DFT results

formula, symmetry, functional, remark, ΔEf [eV per atom]
Ga2SeTe2, No. 44, PET-MAD-S 1.6 (machine-learned potential), -, -0.51
MoZrSi, No. 69, r²SCAN+SOC, -, -0.53
Na4Cs4PoTe3, No. 107, r²SCAN+rVV10, -, -1.21
Rb2GeAs2, Ibam, PET-MAD-S 1.6 (machine-learned potential), -, -0.53
ZnCd3Te4, No. 38, BEEF-vdW, -, -0.45
Ag3SeF2, No. 71, HSE06, -, -0.75
Bi2Ca2SrBaO, No. 107, MS2, -, -1.60
Ti2Na2RbCsO6, No. 38, r²SCAN+D3(BJ), doubtful: it includes the strain energy of another functional's geometry, -2.69
Hf3VAl2C2, P3m1, OFR2, -, -0.68
V5Fe, Cmmm, HSE06, -, 0.05
TiW3N4, No. 6, HSE06, doubtful: it includes the strain energy of another functional's geometry, -0.41
K2PdF3Cl, Amm2, r²SCAN+D3(BJ)-ATM, -, -2.22